DFT results

crystal & space group & case & functional & remark & computed band gap [eV] & lab value \\
\hline
Sn₄SeS₇ & P3m1 & ultrathin sheet, 1 layer & GLLB-SC & - & 2.48 & - \\
RuNiGe2 & P21 & (100) surface, 14.3 Å film & DFT (r2SCAN) & - & 0.00 & - \\
In₆Se₅S & Cm & ultrathin sheet, 1 layer & PBE0@PBE & - & 3.06 & - \\
TaSi2 & - & (0001) film, about 9 Å thick, with Hf for the outermost Ta & DFT (PBE) & - & 0.00 & - \\
Li₂AuP(0001) & P6₃/mmc & 7.8 Å film & DFT (PBE) & - & 0.00 & - \\
GeSSe & P3m1 & sheet, 3 layers & PW91 & - & 0.00 & - \\
Pb₃I₅Cl & - & ultrathin sheet & HSEsol & - & 3.29 & - \\
Hf₂ZrSe₄Te₂ & C2/m & - & optB88-vdW & - & 0.00 & - \\
Nb₂Cr₂CN(010) & P2₁/m & 7.6 Å film & DFT (r2SCAN) & doubtful & 0.00 & - \\
TaW6 & C2/m & (001) surface, 21.1 Å film & DFT (PBE) & - & 0.00 & - \\
HgSnSe3 & P3m1 & sheet, 1 layer & PBE+D3(BJ) & - & 0.00 & - \\
In₂Ga₃As₅ & C2 & - & HSE06@PBE & - & 0.73 & Ga0.6In0.4As (alloy, F-43m): band gap 0.9 eV (polycrystal, direct, n-type, extrapolated to 0 K, optical absorption) \\